crystal & case & theory & remark & result \\
\hline
PH adsorbed on Ru(0001) & - & rev-vdW-DF2 & - & Bader net charge Q_ads -0.12 e; work function shift on adsorption at 1 adsorbate per 1.02 nm² -0.25 eV; maximum harmonic vibrational wavenumber of the adsorbate 2249 cm⁻¹ \\
Al(CH3)3F adsorbed on Al-terminated RuAl(100) & - & rev-vdW-DF2 & - & Bader net charge Q_ads -1.16 e; work function shift on adsorption at 1 adsorbate per 1.07 nm² 0.03 eV; maximum harmonic vibrational wavenumber of the adsorbate 3023 cm⁻¹ \\
W(CO)6 adsorbed on bare Rh(111) & coverage 1.01 per nm², intact & r2SCAN+rVV10 & at best metastable, as a reacted form is lower in r2SCAN+rVV10 & sum of the net atomic Bader charges over the adsorbate -0.08 e; adsorption-induced work function change -0.51 eV \\
MeSO3H adsorbed on β-Si3N4(0001) with 6.0 NH2 and 6.0 NH per nm² & molecular adsorption, coverage 0.67 nm⁻² & r2SCAN+rVV10 & at best metastable, as a reacted form is lower in r2SCAN+rVV10 & sum of the net atomic Bader charges over the adsorbate -0.03 e; adsorption-induced change in vacuum level, ΔE_vac -0.07 eV \\